{"formula": "tetragonal Ru2GaP", "sg": "#123", "xc": "r²SCAN", "e-ph resistivity at 300 K (I ∥ ab) [micro-ohm cm]": 6.366, "300 K lattice-scattering resistivity along c [micro-ohm cm]": 9.783, "λep": 0.270, "electron mean free path at 300 K [nm]": 19.37}